First-principles data

crystal, space group, theory, highest phonon at Γ without the LO shift by HSE06 [cm⁻¹], "most imaginary phonon (negative, or 0 if there is none) by HSE06 [cm⁻¹]", lowest optical phonon at Γ (negative if imaginary) by HSE06 [cm⁻¹], lowest phonon among the waves that double the cell (negative if imaginary) by HSE06 [cm⁻¹], top of the phonon spectrum by HSE06 [cm⁻¹]
Ruddlesden-Popper Sr4Fe3O10, -, "HSE06, harmonic", 591, -916, 78, -916, 593
KSrLaWO6, #134, harmonic phonons in HSE06 (as a correction to r2SCAN's), 857, -66, -66, -52, 857